Calculations on a Zn atom (bonded to 4 O; 3.60 Å from the defect) at interstitial H (charge +1; as a hydroxyl; nearest metals Ga at 2.4 Å, Zn at 2.4 Å, In at 3.1 Å, Ga at 3.3 Å and Ga at 3.3 Å) in amorphous InGaZnO4 of low density (5.24 g/cm³) with LAK on r²SCAN geometries (remark: such values missed their lab check; a learned potential made the glass; the sign means little, as η is near 1) yield a ⁶⁷Zn quadrupolar coupling constant C_Q of 22.9 MHz.